First-principles data

DFT (PBEsol) gives a TmHg(110) slab [Pm-3m, cubic] (slab thickness = 7.8 Å) a workfunction of 3.3 eV.
HSE06 hybrid DFT gives the (11-20) surface of AuCu3Sn2Bi2 [P3m1] (8.6 Å film) a workfunction of 4.5 eV.
r2SCAN meta-GGA predicts that a half-Heusler ScNiBi(110) slab (slab thickness = 6.5 Å) has a workfunction of 3.9 eV.
DFT (PBEsol) gives a V5Mn6Si(010) slab [Cmmm, orthorhombic] (slab thickness = 6.0 Å) (remark: doubtful) a workfunction of 5.0 eV.
vdW-DF3-opt1 predicts that a V3C2(010) slab [Cmcm, orthorhombic] (slab thickness = 18.6 Å) has a workfunction of 4.8 eV.
DFT (PBEsol) gives the (100) surface of Rb3O4F [I4/mmm] (8.1 Å film) a workfunction of 3.6 eV.
rev-vdW-DF2 predicts that a Ta2Al(001) slab [I41/amd, tetragonal] (slab thickness = 12.9 Å) has a workfunction of 4.7 eV.
DFT (PBEsol) predicts that a Sc3RhAl3Sn2(10-10) slab [P-62m, hexagonal] (slab thickness = 12.0 Å) has a workfunction of 3.7 eV.
HSE06 hybrid DFT predicts that a La3FeC3(110) slab [Cmcm, orthorhombic] (slab thickness = 13.4 Å) (remark: doubtful) has a workfunction of 2.6 eV.
HSE06 hybrid DFT gives an AuCu3-type USn3(111) slab (slab thickness = 10.5 Å) (remark: not the ground state; doubtful) a workfunction of 4.0 eV.
r2SCAN meta-GGA predicts that an YSc2Al(110) slab [P4mm, tetragonal] (slab thickness = 11.7 Å) has a workfunction of 3.1 eV.
HSE06 hybrid DFT gives a L12 MnPt3(311) slab (slab thickness = 3.5 Å) a workfunction of 4.8 eV.
HSE06 hybrid DFT predicts that a thin film exposing the (111) face of Y2FeGa6 (~15 Å thick, indexed on the ordered crystal's axes, outermost Ga replaced by In) has a workfunction of 4.3 eV.
r2SCAN meta-GGA predicts that a NbRuRhAl(110) slab [P4mm, tetragonal] (slab thickness = 4.2 Å) has a workfunction of 4.5 eV.
r2SCAN meta-GGA gives a MgSc2Hf(10-10) slab [R-3m, rhombohedral] (slab thickness = 4.6 Å) a workfunction of 3.5 eV.
DFT (PBEsol) predicts that a La2CuAl6Si4(10-11) slab [R-3m, rhombohedral] (slab thickness = 7.2 Å) has a workfunction of 3.6 eV.
HSE06 hybrid DFT gives a CaRuCoSi2(100) slab [I-4m2, tetragonal] (slab thickness = 6.0 Å) a workfunction of 4.3 eV.
DFT (PBEsol) predicts that a thin film exposing the (100) face of Y2HfGa2 (~14 Å thick, indexed on the ordered crystal's axes, outermost Ga replaced by In) has a workfunction of 3.5 eV.
HISS predicts that a Mg2RhSi(10-10) slab [P63/mmc, hexagonal] (slab thickness = 10.8 Å) has a workfunction of 3.6 eV.
HSE12 predicts that a Ta5Mo(100) slab [C2/m, monoclinic] (slab thickness = 19.6 Å) has a workfunction of 3.7 eV.
AM05 predicts that a (11-20) film of BaSrCu2Si2 (about 8 Å thick) has a workfunction of 2.7 eV.
DFT-LDA gives a CaTi2Ga4(100) slab [I4/mmm, tetragonal] (slab thickness = 3.4 Å) a workfunction of 4.6 eV.
HSE06 hybrid DFT predicts that a TiRu6Al5(010) slab [Cmmm, orthorhombic] (slab thickness = 12.7 Å) has a workfunction of 4.7 eV.
DFT (PBEsol) gives a Mg4YAg(001) slab [Pmma, orthorhombic] (slab thickness = 22.9 Å) a workfunction of 3.4 eV.
WC predicts that a (010) film of HfCo6Zn5 (about 12 Å thick ({110} on the underlying cubic axes)) (remark: doubtful) has a workfunction of 4.3 eV.
r2SCAN meta-GGA predicts that a Pd3AuBi2Sb6(0001) slab [R-3, rhombohedral] (slab thickness = 3.7 Å) has a workfunction of 4.2 eV.
r2SCAN+SOC gives a ScHfP2(10-10) slab [R-3m, rhombohedral] (slab thickness = 4.2 Å) a workfunction of 4.0 eV.
rVV10 gives a sheet of Hf3S2SeTe3 [P31m] (2 layers) (remark: doubtful) a workfunction of 4.8 eV.
r2SCAN+rVV10 predicts that the (11-20) surface of Ti3MoAl2 [P-3m1] (8.9 Å film) has a workfunction of 4.7 eV.
r2SCAN meta-GGA gives a V2S3(11-20) slab [R-3c, rhombohedral] (slab thickness = 8.4 Å) (remark: doubtful: the cells may be in different spin or electronic states, so their differences needn't come from the stated change) a workfunction of 5.3 eV.
rVV10 gives a 2D form of CoSeS [P3m1, trigonal] (layer number N = 1) (remark: doubtful) a workfunction of 5.4 eV.
DFT (PBEsol) gives the (100) surface of HfCrN [P4/nmm] (4.6 Å film) (remark: doubtful) a workfunction of 3.9 eV.